Computed values

1. intermetallic La2Pd2Sn, (100) surface slab, slab thickness of about 12 Å, surface indexed in the ordered cell: rev-vdW-DF2 work function φ 2.85 eV
2. intermetallic ZrGa2Al3, (001) surface slab, approximately 12 Å thick, indexed in the ordered unit cell, with Zn on the outermost Al sites: DFT-HSE06 work function φ 4.37 eV
3. (110)-oriented intermetallic Mg4ZrZn5 surface (space group No. 123), d_slab = 6.8 Å: WC work function φ 4.02 eV
4. (110)-oriented intermetallic TiAu3Zn2 surface (space group No. 123), d_slab = 8.6 Å: DFT-PBEsol work function φ 4.60 eV
5. ReGaSi (space group P4/nmm), (110) surface, 11.2 Å film: DFT-HSE06 (remark: doubtful) work function φ 4.26 eV
6. VHfS2Se2, two-dimensional crystal: DFT-PBEsol (remark: doubtful) work function φ 5.55 eV
7. (100)-oriented CoLaGeN surface (space group No. 129), d_slab = 7.6 Å: DFT-r2SCAN work function φ 3.06 eV
8. (11-20)-oriented Ti4C3Bi surface (space group No. 166), d_slab = 7.9 Å: mBEEF work function φ 3.77 eV
9. (010)-oriented Sc3AsTe2 surface (space group No. 15), d_slab = 12.0 Å: DFT-HSE06 work function φ 3.31 eV
10. WRh8, (110) film, about 11 Å thick ({100} on the underlying cubic axes), with Co for the outermost Rh: DFT (LDA) work function φ 4.82 eV
11. intermetallic VSn, (10-11) surface slab, approx. thickness 8 Å, In instead of the outermost Sn: DFT-r2SCAN (remark: doubtful) work function φ 3.75 eV
12. (110)-oriented intermetallic Ta5Rh surface (space group No. 123), d_slab = 4.6 Å: DFT-PBEsol work function φ 4.51 eV
13. strontium copper germanide (SrCuGe) (space group No. 109), (110) facet, d_slab = 6.1 Å: r2SCAN+D3(BJ) work function φ 3.43 eV
14. (100)-oriented intermetallic NiIn3 surface (space group No. 136), d_slab = 16.9 Å: DFT-r2SCAN work function φ 4.26 eV
15. FeCo3Pd2 (space group P3m1), (11-20) surface, 7.8 Å film: vdW-DF2 work function φ 4.99 eV
16. (111)-oriented intermetallic PuRh3 surface (space group No. 221), d_slab = 9.1 Å: HSE03 work function φ 3.90 eV